Simulation summary

Formula, Case, Method, Remark, Result
amorphous La2Si2O7, "one H2O molecule, at one cell's bottleneck, in a ring of 3 La, 1 Si and 4 O atoms, centred 1.66 Å from the nearest atom of the undisturbed glass, closest contact H to O 1.40 Å, at the transition state", r2SCAN+rVV10, "a learned potential made the glass; bonds of the glass change; for the intact gas, which may also react with the glass", highest harmonic vibrational wavenumber of the guest in the rigid glass 2970 1/cm; 2nd highest harmonic normal-mode frequency of the gas species with the glass network fixed 2660 1/cm; 3rd highest harmonic normal-mode frequency of the gas species with the glass network fixed 1530 1/cm; 4th highest guest harmonic frequency in the frozen-host approximation 1210 1/cm; 5th highest guest harmonic frequency in the frozen-host approximation 1060 1/cm; 6th highest guest harmonic frequency in the frozen-host approximation 810 1/cm
ScF3(100) (5-fold-coordinated site), "ligand transfer F* + Si(CH3)3(NMe2) → NMe2* + SiF(CH3)3, which hands NMe2 to a top Sc atom (originally bonded to 5 F), 1.62 nm² cell", ωB97M-V//r2SCAN+rVV10, r2SCAN+rVV10 missed its lab check on barriers; the product has a lower form, "overall barrier height with desorption, max(Ej − Ei) for state j after state i 2.67 eV"
interstitial H in the near-interface region of a pseudomorphic Al0.5Ga0.5N/GaN(0001) heterostructure, "6.3 Å into the Al0.5Ga0.5N from interface 1, the Ga face, (0001), of GaN against Al0.5Ga0.5N, bonded to 1 Ga + 1 N at charge +1, bonded to 2 Al + 1 Ga at charge -1", hybrid DFT (HSE06), "one site in one model; the H stays a proton, with its electrons on the stack's own atoms; this method missed its lab check", "69Ga isotropic hyperfine interaction at the main spin-bearing atom, charge state 0 2145.0 MHz"
amorphous gallium-zinc oxide (1:5 Ga:Zn), O atom (of those within 4 Å) whose 1s level changes most at an O vacancy holding one H (charge +1), LAK ΔSCF on r2SCAN geometries, not checked against measurements; a learned potential made the glass; some sites include a lasting rearrangement of the glass, 1σ scatter in ΔEB(O 1s) over 22 sites 0.52 eV